[PBEsol on HSE06 geometries] 4H-SiC, zinc-on-silicon substitution, 4H polytype, charge +1, spin 3/2, on the hexagonal site of Si, about C3v symmetry, nucleus: C with 4 Si at 1.88 to 1.90 Å, 2.95 Å from the atom with the most spin, mean of 3 alike: carbon-13 contact hyperfine coupling = 1.92 MHz, b(¹³C) (where A∥ = a + 2b) = 1.43 MHz, Voronoi spin population of the atom = 0.047 electrons